Simulation summary

crystal	space group	theory	result
tetragonal Hf3Ag5	P4/mmm, no. 123	DFT-r2SCAN	states at the Fermi level per eV per atom of its element (Hf 5d) 1.02; states at the Fermi level per eV per atom of its element (Ag 4d) 0.034
TaNb2Pd	P4mm	DFT-r2SCAN	states at the Fermi level per eV per atom of its element (Ta 5d) 1.05; states at the Fermi level per eV per atom of its element (Nb 4d) 0.99; states at the Fermi level per eV per atom of its element (Pd 4d) 0.43
tetragonal MgRh2As	P4/mmm, no. 123	DFT-r2SCAN	states at the Fermi level per eV per atom of its element (Rh 4d) 0.37; states at the Fermi level per eV per atom of its element (As 4s) 0.081; states at the Fermi level per eV per atom of its element (As 4p) 0.27
orthorhombic CaYCo2Si4	Amm2, no. 38	DFT-r2SCAN	states at the Fermi level per eV per atom of its element (Ca 3d) 0.35; states at the Fermi level per eV per atom of its element (Y 4d) 0.56; states at the Fermi level per eV per atom of its element (Co 3d) 0.82; states at the Fermi level per eV per atom of its element (Si 3p) 0.28
orthorhombic LaGdNi4In2	Pmm2, no. 25	DFT-r2SCAN	states at the Fermi level per eV per atom of its element (In 5p) 0.32
cubic Ca2InAl	Fm-3m, no. 225	DFT-r2SCAN	states at the Fermi level per eV per atom of its element (Ca 3d) 0.33; states at the Fermi level per eV per atom of its element (In 5s) 0.053; states at the Fermi level per eV per atom of its element (In 5p) 0.39; states at the Fermi level per eV per atom of its element (Al 3p) 0.54
Ba3Pb5	Cmcm	DFT-r2SCAN	states at the Fermi level per eV per atom of its element (Ba 5d) 0.55; states at the Fermi level per eV per atom of its element (Pb 6s) 0.023; states at the Fermi level per eV per atom of its element (Pb 6p) 0.43
Fe2SbAs3	Pm	DFT-r2SCAN	states at the Fermi level per eV per atom of its element (Fe 3d) 0.40; states at the Fermi level per eV per atom of its element (Sb 5s) 0.009; states at the Fermi level per eV per atom of its element (Sb 5p) 0.098; states at the Fermi level per eV per atom of its element (As 4s) 0.008; states at the Fermi level per eV per atom of its element (As 4p) 0.093
triclinic Al23B50	P-1, no. 2	DFT-r2SCAN	states at the Fermi level per eV per atom of its element (Al 3p) 0.046; states at the Fermi level per eV per atom of its element (B 2p) 0.075
monoclinic Pd2GaAl8	C2/m, no. 12	DFT-r2SCAN	states at the Fermi level per eV per atom of its element (Pd 4d) 0.10; states at the Fermi level per eV per atom of its element (Ga 4s) 0.099; states at the Fermi level per eV per atom of its element (Ga 4p) 0.21; states at the Fermi level per eV per atom of its element (Al 3p) 0.17
orthorhombic Fe3Rh	Immm, no. 71	DFT-r2SCAN	states at the Fermi level per eV per atom of its element (Fe 3d) 0.34; states at the Fermi level per eV per atom of its element (Rh 4d) 0.19
orthorhombic YRu2Al10	Cmcm, no. 63	DFT-r2SCAN	states at the Fermi level per eV per atom of its element (Y 4d) 0.46; states at the Fermi level per eV per atom of its element (Ru 4d) 0.27; states at the Fermi level per eV per atom of its element (Al 3p) 0.17
tetragonal La5PS4	I4/mmm, no. 139	r²SCAN+rVV10	states at the Fermi level per eV per atom of its element (La 5d) 0.66; states at the Fermi level per eV per atom of its element (La 4f) 0.15; states at the Fermi level per eV per atom of its element (P 3p) 0.075; states at the Fermi level per eV per atom of its element (S 3p) 0.057
cubic Fe2AlGe	Fm-3m, no. 225	DFT-r2SCAN	states at the Fermi level per eV per atom of its element (Fe 3d) 0.92; states at the Fermi level per eV per atom of its element (Al 3p) 0.12; states at the Fermi level per eV per atom of its element (Ge 4s) 0.004; states at the Fermi level per eV per atom of its element (Ge 4p) 0.11
tetragonal SrAu2Zn2	I4/mmm, no. 139	DFT-r2SCAN	states at the Fermi level per eV per atom of its element (Sr 4d) 0.61; states at the Fermi level per eV per atom of its element (Au 5d) 0.054; states at the Fermi level per eV per atom of its element (Zn 3d) 0.004
SrZrP2	R-3m	DFT-r2SCAN	states at the Fermi level per eV per atom of its element (Sr 4d) 0.075; states at the Fermi level per eV per atom of its element (Zr 4d) 0.13; states at the Fermi level per eV per atom of its element (P 3p) 0.088
trigonal Li2Sr3In	P-3m1, no. 164	DFT-r2SCAN	states at the Fermi level per eV per atom of its element (Sr 4d) 0.78; states at the Fermi level per eV per atom of its element (In 5s) 0.022; states at the Fermi level per eV per atom of its element (In 5p) 0.95
orthorhombic V5As3	Pnma, no. 62	DFT-r2SCAN	states at the Fermi level per eV per atom of its element (V 3d) 0.50; states at the Fermi level per eV per atom of its element (As 4s) 0.005; states at the Fermi level per eV per atom of its element (As 4p) 0.061
Sr2RhPdZn	Imm2	DFT-r2SCAN	states at the Fermi level per eV per atom of its element (Sr 4d) 0.30; states at the Fermi level per eV per atom of its element (Rh 4d) 0.35; states at the Fermi level per eV per atom of its element (Pd 4d) 0.099; states at the Fermi level per eV per atom of its element (Zn 3d) 0.009
cubic SrCaMgZn	F-43m, no. 216	DFT-r2SCAN	states at the Fermi level per eV per atom of its element (Sr 4d) 1.13; states at the Fermi level per eV per atom of its element (Ca 3d) 0.64; states at the Fermi level per eV per atom of its element (Zn 3d) 0.004
rhombohedral Mg13Ir3	R-3c, no. 167	DFT-r2SCAN	states at the Fermi level per eV per atom of its element (Ir 5d) 0.51
orthorhombic La2NiAs	Cmcm, no. 63	r²SCAN+rVV10	states at the Fermi level per eV per atom of its element (La 5d) 0.69; states at the Fermi level per eV per atom of its element (La 4f) 0.055; states at the Fermi level per eV per atom of its element (Ni 3d) 0.52; states at the Fermi level per eV per atom of its element (As 4s) 0.006; states at the Fermi level per eV per atom of its element (As 4p) 0.054
hexagonal Sc2TiB6	P6/mmm, no. 191	DFT-r2SCAN	states at the Fermi level per eV per atom of its element (Sc 3d) 0.52; states at the Fermi level per eV per atom of its element (Ti 3d) 0.73; states at the Fermi level per eV per atom of its element (B 2p) 0.097
ScPd2Si2	Cmc21	DFT-r2SCAN	states at the Fermi level per eV per atom of its element (Sc 3d) 0.84; states at the Fermi level per eV per atom of its element (Pd 4d) 0.28; states at the Fermi level per eV per atom of its element (Si 3p) 0.35